Calculations on the (010) surface of CsRbO2Cl (Cm) (7.3 Å film) with LDA (remark: doubtful: the cells may differ in a second way, such as a distortion that only some of them made, so their differences needn't come from the stated change) yield an electron work function of 3.78 eV.

Calculations on the (001) facet of AuAsTe (C2/m, No. 12) (t_film = 6.6 Å) with LDA yield an E_vac − E_CBM of 4.19 eV.

Calculations on a (110)-oriented film of MgAuIn (approx. thickness 9 Å, Cu instead of the outermost Au) with vdW-DF3-opt1 yield a N(E) within ~0.2 eV of E_F of 0.384 states/eV per atom.

With r²SCAN, we obtain for Pd₅Cd (P4/mmm, No. 123) an a-axis lattice constant of 2.870 angstrom, a c-axis length of 11.39 angstrom, a ρ_calc of 11.40 g cm⁻³, an avg. NN distance r_NN of 2.765 angstrom and an average distance from Cd to its 12 nearest neighbors of 2.841 angstrom.

Calculations on BaC2 (C2/c) with optB88-vdW yield a theoretical E_g (direct) of 2.148 eV.

Calculations on HfTi₄N₄ (I4/m, No. 87) with WC yield a N(E) within ~0.4 eV of E_F of 0.460 states/eV per atom.

With HISS, we obtain for the (010) surface of Cu2GeS2Se (Imm2) (22.4 Å film) an E_vac − E_CBM of 4.41 eV.

Calculations on the (100) facet of YPt₃P (I4mm, No. 107) (t_film = 5.9 Å) with PET-OMAD-S (machine-learned potential) yield a surface energy per unit area of 1.56 J m-2.

With LDA, we obtain for the Oᵢ⁰ defect in CrZnSF₅ (P1, No. 1) (calculated in a cell of 32 atoms) a theoretical widest band gap in the vicinity of the Fermi level of 0.708 eV and a theoretical E_gap (HOMO-LUMO) of 0.708 eV.

With r²SCAN+D3(BJ)-ATM+SOC, we obtain for the (100) facet of HfPdCuSi₂ (I4̄m2, No. 119) (t_film = 3.8 Å) a N(E) within ~0.2 eV of E_F of 0.500 states/eV per atom.

Calculations on the Si_P defect (4-fold site) in Sr₃Ag₂Zn₂P₄ (P3̄m1, No. 164) (1 of 16 replaced) with vdW-DF-C09 (remark: doubtful: it includes the strain energy of another functional's geometry) yield a substitution energy E_sub of 1.44 eV.

With LDA, we obtain for Ta₅Nb₃C₂N₂ (P3m1, No. 156) a N(E) within ~0.4 eV of E_F of 0.382 states/eV per atom.